At the LDA+SOC level, RhPd3 [Pm-3m] (on the lattice of Pd3Ag) (remark: doubtful) shows a ⟨vF⟩ of 2.365 10⁵ m/s.

At the rigid-ion Morse (force field) level, SrZnO2 [R-3m] (+2% biaxial strain in the (10-10) plane, other dimensions held) (remark: doubtful: it relaxed to a cell whose proportions differ from the given one's by over 8%) shows an E(ε) − E(0) of 7.593 meV atom⁻¹ and a mean in-plane normal stress in the tension-positive convention of 2.944 GPa.

At the r²SCAN level, SnCaS2 [P4/mmm] (+3% biaxial strain in the (001) plane) shows a mean atomic volume of 25.1 Å^3/atom.

According to LDA, Y2Ir2Cd [Immm] has a near-Fermi-level density of states (DOS, window half-width ≈ 0.2 eV) of 0.622 states/eV per atom.